Computed values

derived from HSE06, and from the Bethe-Salpeter equation (on r2SCAN's bands, from G0W0's gap), with any spin-orbit correction gives B2C4ClF27OSSi (P1, #1) (gap: G0W0) an E_opt (lowest bright exciton, with any SOC correction) of 5.33 eV.